## gas-phase protolysis Ru(Me-amd)2(CO)2 + HCl → Ru(Me-amd)Cl(CO)2 + HMe-amd, HMe-amd: N,N'-dimethylacetamidine, Me-amd: N,N'-dimethylacetamidinate
r2SCAN-D4//ωB97X-D3(BJ) results
remark: the same calculation in ωB97M-V missed its lab check on activation energies; DFT didn't confirm the whole path
enthalpy change at 298 K from the separated reactants to the singlet activated complex of step 2 of 2: -24.0 kJ/mol

## aqueous conversion of [Mn(C10H12N2O8)(H2O)]²⁻ (pentagonal bipyramidal, sextet, ligand bound by 2 amine N and 4 carboxyl O) to [Mn(C10H12N2O8)]²⁻ (octahedral, sextet, ligand bound by 2 amine N and 4 carboxyl O), balanced by liquid water; ligand, in any protonation state: ethylenediaminetetraacetate
ωB97M-V/SMD//B3LYP-D4 with no outer waters results
remark: not checked against measurements
standard Gibbs energy change (ΔG°, 25 °C): 0.4 kJ/mol

## subsurface interstitial Si under the Pt(111) surface, 2.1 Si atoms/nm², most stable site up to 2.15 Å deep
rev-vdW-DF2 results
remark: metastable, as a structure with a displaced host atom lies lower
ν_min(Si) (lowest of 3 modes, fixed host): 352 cm⁻¹
wavenumber ν̃ of the second highest of three localised silicon vibrations in a static lattice: 357 cm⁻¹
vibrational wavenumber of Si in the frozen host (highest of its three modes): 448 cm⁻¹

## β-MoSi2 (space group P6222), interstitial Pt
DD-RSH-CAM results
Pt–Si nearest-neighbour bond length for charge 0: 2.17 Å

## cubic BN, carbon–vacancy complex (C_N–V_N), charge +1, Cs symmetry, local vibrational mode: the only one, mainly a stretch of B-C
HSE06 at r2SCAN's lattice results
remark: may lie within the host's longitudinal optical band
harmonic frequency ω: 1364 cm⁻¹

## SiO₂(101) (α-cristobalite, 4.9 single silanols/nm²), reaction O-SiH(NMe2)2* + glycol → O-SiH(NMe2)(OCH2CH2OH)* + HNMe2 (co-reactant's ligand exchange; following O-H* + SiH(NMe2)3 → O-SiH(NMe2)2* + HNMe2; the grafted Si is bonded to one O of the surface), periodic cell with a 1.63 nm² cross section
r2SCAN+rVV10 results
shift in the cell's dipole toward the vacuum after the step and purge of any gaseous product, referenced to the pre-step surface: 0.03 e Å

## unmodified copper (100), ordered monolayer of the thiol C11H22S (R-SH → RS* + ½ H2, R = undec-10-enyl), molecular coverage 3.94 nm⁻², 1 per periodic cell
BEEF-vdW on rev-vdW-DF2 geometries results
remark: not checked against measurements
substrate workfunction (WF) before SAM deposition: 4.73 eV

## amorphous HfAl2O5, reaction Hf-O + NH3 → Hf-NH2 + H-O of one molecule with one Hf-O bond, at one 1.96 Å bond picked for a low product, with the attacked Hf bonded to 6 O, and the leaving O to 2 Hf at an angle of 139° to the bond
PBE0-D3(BJ) on r2SCAN+rVV10 geometries results
remark: a learned potential made the glass; leaves out any barrier to the bond's final parting
calculated HOMO–LUMO gap of the transition-state cell at Γ: 6.14 eV

## anatase TiO₂(001) hydroxylated to 4.7 terminal OH groups/nm², Cl atom (bonded to Si) of intact adsorbed SiHCl3, surface concentration Γ = 0.78 nm⁻²
PBEsol ΔSCF on r2SCAN+rVV10 geometries results
remark: its lab check passed, but had no case like this; the real surface's full reconstruction is left out
Cl 2p3/2 core ionization energy (relative to the vacuum level of the surface with no adsorbate, calibrated using one experimental peak): 205.07 eV

## 4H-SiC, substitutional manganese on the carbon site, 4H structure, Mn relaxed from the quasi-cubic C site to an interstitial-like position next to the vacancy, defect charge +1, 2 unpaired spins, no electron-phonon scattering, defect density 1e20 cm^-3, 300 K, BTE-RTA
r2SCAN + T-matrix and Boltzmann transport results
remark: this method missed its lab check on dopants that give free carriers; the defect's scattering is probably a little low; leaves out scattering by the defect's spin or reorientation
cut-off frequency below which phonon modes account for 50% of the lattice heat conduction: 2.4 THz
phonon mean free path (MFP) at which cumulative κ reaches 50% of the total: 2100 nm

## alpha-Al2O3 (space group R-3c), Ge on Al's site, net spin 0 μB at charge -1 and 1 μB at charge -2
HSE06 results
remark: one charge is never the lowest (negative U)
transition level ε(-2/-1) measured from the VBM: 7.78 eV
transition level ε(-2/-1) measured down from the CBM: 0.33 eV

## heavily cadmium-doped germanium (Fd-3m, 3.12% of sites substituted, 1.4×10²¹ cm⁻³), periodically repeated neutral dopants, lattice constants fixed at the undoped r2SCAN values, no SOC, L-point conduction band edge
HSE06 on r2SCAN geometries results
remark: not checked against measurements
hole–dopant coupling strength (RMS matrix element × cell volume, Δk = 0.78 Å⁻¹, 0.40 eV from the VBM): 220 eV Å³